Computed values

CsNa2CuS2 (I4/mmm), (100) surface, 4.9 Å film / hybrid DFT (HSE06) / theoretical minimum direct band gap: 2.441 eV
AsSBr (P2₁/m, no. 11), freestanding sheet, 2 layers / HISS / theoretical minimum direct band gap: 2.413 eV
SrGeF₆ (strontium hexafluorogermanate) (R3̄m, no. 166), (112̄0) slab, 10.7 Å film / r2SCAN+rVV10 / theoretical minimum direct band gap: 6.724 eV
MgPb3S4 (R-3m), (11-20) surface, 4.0 Å film / hybrid DFT (HSE06) / theoretical minimum direct band gap: 3.159 eV
Bi₂S₂Te (R3m, no. 160) / r2SCAN+D3(BJ) / theoretical minimum direct band gap: 0.922 eV
K₂CdGeSe₄(100) surface (I4̄, no. 82), 11.3 Å film / r2SCAN+rVV10 / theoretical minimum direct band gap: 1.998 eV
ordered Cd₀.₆Zn₀.₄S, (100)-oriented film, about 8 Å thick ({110} on the underlying cubic axes), with Se for the outermost S / hybrid DFT (HSE06) / theoretical minimum direct band gap: 2.660 eV
RhTeBr (P3m1), sheet, 1 layer / GW (G₀W₀@r2SCAN) / theoretical minimum direct band gap: 2.849 eV
ordered GaSe₀.₅S₀.₅ (Pmn2₁, no. 31), freestanding sheet, 1 layer / r2SCAN+D3(BJ) / theoretical minimum direct band gap: 2.701 eV
PtS₂Cl₂ (C2/m, no. 12), freestanding sheet, 3 layers / HISS / theoretical minimum direct band gap: 1.793 eV
Pb2SnS3, (100) film, about 8 Å thick ({110} on the underlying cubic axes), with Hg for the outermost Pb / hybrid DFT (HSE06) / theoretical minimum direct band gap: 0.995 eV
Ge₅Si (P2₁, no. 4) / HSE12 / theoretical minimum direct band gap: 1.367 eV